r2SCAN+rVV10 predicts that bis(ethylcyclopentadienyl)ruthenium adsorbed on a full inhibitor layer of 3-hexyne (bound by hexyne + H* → C6H11*; 2.5 per nm²) on amorphous HfO2 surface bearing 6.7 OH groups per nm² (1.19 nm² supercell) (remark: one patch of a glass that a learned potential made) has a smallest adsorbate–inhibitor H–H separation of 2.17 Å, a height of the precursor Ru atom above the topmost heavy atom of the undisturbed layer of 1.6 Å and a q_Bader of the adsorbed molecule of 0.01 e.
rev-vdW-DF2 gives CH3CCHCC adsorbed on Mo(321) (remark: this method missed its lab check) a ΔEf [CH4(g)/H2(g) reference] of 3.40 eV.
ωB97M-V//PBE0-D3(BJ) gives the gas-phase reaction Si(OtBu)4 + H2O → Si(OH)(OtBu)3 + tBuOH (remark: not checked against measurements) a reaction enthalpy at 298 K of 11.8 kJ/mol, a ΔG_rxn at 298 K and 1 bar of -5 kJ/mol, a ΔG_rxn at 500 K and 1 bar of -18 kJ/mol and a ΔG_rxn at 700 K and 1 bar of -32 kJ/mol.
a collision-limit estimate on PBE0-D3(BJ) with Lindemann falloff gives the gas-phase reaction Al(CH3CH(CH2)CH3)2(N(CH3)2) → Al(CH3CH(CH2)CH3)(N(CH3)2) + CH3CH(CH2)CH3 (remark: not checked against measurements) a log10 of the upper-bound first-order rate constant (s⁻¹) at 300 °C under 100 Pa of N2 of -8.1.
RPBE//r2SCAN+rVV10 predicts that the reaction O(surface) + 2 HF(g) → 2 F(surface) + H2O(g) on pre-fluorinated monoclinic ZrO2(-111) (rearranged, F-bearing) that has lost 2.3 O/nm² and gained 2 F in place of each lost atom (1.33 nm² surface cell) (remark: not checked against measurements; a rebuilt layer, which a real surface needn't reach) has an average reaction energy from zero to this coverage of -1.10 eV and an avg. reaction energy, initial coverage 1.5 nm⁻², final coverage as stated of -0.59 eV.
r2SCAN + a Boltzmann size-effect model predicts that 9R Li (monocrystalline with (11-20) top facet, current flow along [1-100], zero surface specularity) (remark: not checked against measurements) has a line resistivity at 295 K (5 nm CD, aspect ratio 1) of 32.1 μΩ cm, a line resistivity at 295 K (10 nm CD, aspect ratio 1) of 20.3 μΩ cm and a line resistivity at 295 K (20 nm CD, aspect ratio 1) of 14.5 μΩ cm.
r2SCAN with semicore states gives an O atom (bonded to 2 In and 2 Ga at 1.94 to 2.34 Å) in a-InGaO (In:Ga = 1:1) (non-defective cell, melt-quench realization 2) (remark: such values missed their lab check; a learned potential made the glass) an electric quadrupole coupling constant C_Q of the O-17 nucleus of 2.15 MHz.
rev-vdW-DF2 predicts that the reaction Ir(EtCp)* → Ir(cyclo[C(CHCH3)CHCHCHCH])* + H* on Ir(111) (remark: this method missed its lab check) has an ETS − EIS, with the adsorbed reactant as initial state of 0.78 eV.
HSE06 predicts that arsenic on the oxygen site (AsO) in sapphire (Al2O3) (ground-state configuration in each charge state) (remark: not checked against measurements) has a relaxation volume ΔV_rel of the +1 charge state, Fermi energy at the valence band edge of 19.4 Å^3, a relaxation volume in charge state +1 with the Fermi level at the conduction band minimum of 27.7 Å^3, a dΔE_f/dε for (001) in-plane biaxial strain (positive in tension), q = +1, εF = 0 at the VBM of -500 meV/%, a strain derivative of the defect formation energy for uniaxial stress along [100] (tensile strain positive), charge state +1, EF at the VBM, minimum over defect orientations of -223 meV/% and an upper limit over orientations of the formation energy vs. tensile strain slope, uniaxial stress along [100], charge +1, Fermi energy at the valence band edge of -90 meV/%.
ωB97M-V//ωB97X-D3(BJ) gives the gas-phase dissociation TaCpCl4 → TaCl4 + Cp (remark: not checked against measurements) a dissociation energy at 0 K of 2.87 eV.
PBEsol on rescaled r2SCAN geometries predicts that a free-standing (110) nanofilm (thickness 2.32 nm) of RhAl (Pm-3m) (11 monolayers) has an electronic density of states at the Fermi energy, N(EF) of 0.257 states/(eV atom).
scalar-relativistic r2SCAN predicts that an isolated pair of neutral Be and Zr atoms (lowest electronic state found, the interaction energy over the bare nuclei's repulsion) (remark: not checked against measurements; r2SCAN's free Zr atom has a configuration that isn't the lowest in CCSD(T)) has a screening function φ(0.7 Å) of 0.0418, a screening function φ(0.8 Å) of 0.0302, a screening function φ(0.9 Å) of 0.0214, a screening function φ(1 Å) of 0.0149, a screening function φ(1.1 Å) of 0.0103 and a screening function φ(1.2 Å) of 0.00717.